Calculated properties

An O atom (bonded to 1 In, 1 Ga and 2 Zn at 1.87 to 2.29 Å) in a-InGaZnO4 (low density, 5.24 g/cc) (no defects, quench #1) was studied in r2SCAN with semicore states (remark: such values missed their lab check; a learned potential made the glass), where its ¹⁷O NMR quadrupolar coupling parameter C_Q equals 1.98 MHz.